Simulation summary

DFT-PBEsol gives a neutral sulfur vacancy in Zr<sub>2</sub>N<sub>2</sub>S [P6<sub>3</sub>/mmc] (calculated in a cell of 40 atoms) a mean outward displacement of first-shell atoms from the defect site of -0.008 Å and a largest displacement magnitude among host-lattice atoms of 0.036 Å.
PET-OMat-S+D3(BJ) (machine-learned potential) gives a sheet of WSSe [R3m] (4 layers) a cleaving energy of 0.5 J/m^2.
DFT-PBE gives B<sub>2</sub>AsN [P-4m2] a volume of 10 A^3/atom.
DFT-PBEsol gives DyLuZn<sub>17</sub> [R3m] a D<sub>calc</sub> of 8.393 g cm⁻³, a ⟨d<sub>NN</sub>⟩ of 2.578 Å, a lattice parameter a of 8.777 Å, a length of lattice vector c of 12.89 Å, a mean bond length at the Lu site for 19-fold coordination of 3.207 Å and a mean bond length at the Dy site for 19-fold coordination of 3.212 Å.
DFT-r2SCAN predicts that a (1 0 0)-oriented mercury(II) sulfate surface [Pmn2<sub>1</sub>] (film thickness 6.6 Å) has a surface energy of 0.4 J/m^2.
PBE+U predicts that Sr<sub>2</sub>HfTiO<sub>6</sub> [I4/m] has a CBM effective mass of 0.78 m₀.
DFT-PBEsol gives a nitrogen substitutional on oxygen in RbTlO [P4/nmm] (substitution level 1/8) an energy of substitution of 4.8 eV.
SevenNet-l3i5 (machine-learned potential) predicts that a gallium substitutional on silicon (site 4 of 5) in TaSi<sub>5</sub>C<sub>6</sub> [P3m1] (substitution level 1/20) has an energy of substitution of 1.6 eV.
PET-OMAD-S (machine-learned potential) gives a neutral Hf vacancy in HfTaC2 [P4/mmm] (32-atom cell, from the pure elements) a defect formation enthalpy ΔH<sub>f</sub> of 6.8 eV.
DFT-PBEsol gives Si substituting for As in InAl2P2As [P3m1] (1 in 9) a lattice parameter a of 4.006 Å, a length of lattice vector c of 9.846 Å, a doped-site bond distance d<sub>avg</sub>, averaged over the 4 nearest neighbours of 2.454 Å and a ΔV<sub>atom</sub>/V<sub>atom</sub> of -0.041 %.
PET-OMat-S (machine-learned potential) predicts that In<sub>2</sub>S<sub>2</sub>Te [C2] has an ω<sub>max</sub>(Γ) of the simulation cell of 289.3 cm⁻¹.
PBE+D3(BJ) predicts that In<sub>6</sub>Se<sub>5</sub>S [Cm] has a harmonic average of the effective mass of holes over crystal directions of 0.121 m₀.